We ran r2SCAN on silicon-doped tetragonal-phase Hf0.5Zr0.5O2 (P42/nmc), doping level 6.25% of cation sites (film constrained in plane to the (001) net of the polar phase, biaxially strained by 0%, own lowest-energy orientation, alloy modeled by one Hf15Zr15Si2O64 SQS) (remark: not checked against measurements; the tetragonal cell is distorted, and is tetragonal only on average) and found that its direction-averaged optical permittivity is 4.73.

When 6.25 cat.% La + 3.12 cat.% Ce co-doped tetragonal HfO2 (P42/nmc) with compensating O vacancies on 1.56% of O sites (cell and ions relaxed to zero stress, single Hf29La2CeO63 SQS cell) is calculated with LDA (remark: not checked against measurements; the tetragonal cell is distorted, and is tetragonal only on average), the direction-averaged optical permittivity is 5.28.

When m-HfO2 (P21/c) with Si on 6.25% of cation sites, dopants filling adjacent cation planes in turn normal to the polar-phase b axis (σ = 0, Hf30Si2O64 supercell) is calculated with HSE06 (remark: not checked against measurements), the direction-averaged optical permittivity is 4.20.

We ran LDA on the monoclinic P21/c phase of ZrO2 with 12.5% of its cations replaced by germanium atoms grouped on neighbouring sites (σ = 0, Zr28Ge4O64 supercell) (remark: not checked against measurements) and found that its direction-averaged optical permittivity is 5.23.

We ran HSE06 on HfO2:Ca (Pca2₁, 6.25% cation-site substitution, 3.12% of O sites vacant for charge balance) (cell and ions relaxed to zero stress, single Hf30Ca2O62 SQS cell) (remark: not checked against measurements) and found that its direction-averaged optical permittivity is 4.30.

When ZrO2 in the tetragonal P42/nmc phase with 3.12% gadolinium and 3.12% niobium substitution on the cation sublattice (cell and ions relaxed to zero stress, single Zr30GdNbO64 SQS cell) is calculated with LDA (remark: not checked against measurements), the direction-averaged optical permittivity is 5.61.

When ZrO2:Lu (Pca2₁, 12.5% cation-site substitution, 3.12% of O sites vacant for charge balance) (cell and ions relaxed to zero stress, single Zr28Lu4O62 SQS cell) is calculated with HSE06 (remark: not checked against measurements; the polar phase is strongly distorted), the direction-averaged optical permittivity is 4.53.

When t-Hf0.5Zr0.5O2:Al (P42/nmc) with 6.25% Al on the cation sublattice and 1.56% charge-compensating V_O on the O sublattice (film constrained in plane to the (111) net of the polar phase, biaxially strained by +2%, own lowest-energy orientation, alloy modeled by one Hf15Zr15Al2O63 SQS) is calculated with r2SCAN (remark: not checked against measurements; the tetragonal cell is distorted, and is tetragonal only on average), the direction-averaged optical permittivity is 4.73.

We ran r²SCAN+rVV10 on monoclinic (P21/c) ZrO2 with N on 3.12% of the anion sites and F on 3.12% of the anion sites (σ = 0, Zr32O60N2F2 supercell) (remark: not checked against measurements) and found that its direction-averaged optical permittivity is 4.92.

When t-HfO2:Y (P42/nmc) with 12.5% Y on the cation sublattice and 3.12% charge-compensating V_O on the O sublattice (cell and ions relaxed to zero stress, single Hf28Y4O62 SQS cell) is calculated with r²SCAN+rVV10 (remark: not checked against measurements; the tetragonal cell is distorted, and is tetragonal only on average; the cell is held, and may deform if free), the direction-averaged optical permittivity is 4.63.

We ran LDA on (Mg, Ta) co-doped monoclinic ZrO2 (P21/c) with 3.12% Mg and 6.25% Ta on the cation sites (cell and ions relaxed to zero stress, single Zr29Ta2MgO64 SQS cell) (remark: not checked against measurements) and found that its direction-averaged optical permittivity is 5.31.

We ran HSE06 on monoclinic P21/c HfO2 with 6.25% cation-site Bi doping and 1.56% of O sites vacant for charge compensation (cell and ions relaxed to zero stress, single Hf30Bi2O63 SQS cell) (remark: not checked against measurements) and found that its direction-averaged optical permittivity is 4.35.